DFT results

r2SCAN predicts that hexagonal TiHg2 [P63/mmc, no. 194] (ISPIN = 1) has a formation energy from the elements of 0.1 eV per atom.
r2SCAN predicts that the (010) surface of Ag4Cd2Al3 [Amm2] has a work function φ of 4.3 eV.
r2SCAN+rVV10 gives the (0001) face of trigonal Zn2ReAs3O13 [P-3, no. 147] an E_vac − E_VBM (semilocal DFT) of 9.35 eV and an electron affinity Eea calculated with a semilocal XC functional of 6.55 eV.
r2SCAN+rVV10 gives tetragonal PbSn4O10 [P42/mnm, no. 136] a formation energy from the elements of -1.8 eV per atom.
r2SCAN predicts that the (122) face of orthorhombic CaBiZnVO6 [Ama2, no. 40] has a γ_surf of 0.6 J m⁻².
r2SCAN+rVV10 predicts that monoclinic Tl3CdCl5 [C2/m, no. 12] has a formation energy from the elements of -1.3 eV per atom.
r2SCAN predicts that HoPaO4 [P42/mmc] has a K0 of 217 GPa.
r2SCAN gives the (103) face of tetragonal LiAlC [P4/nmm, no. 129] (remark: perhaps lowered by a distortion) a γ_surf of 1.0 J m⁻².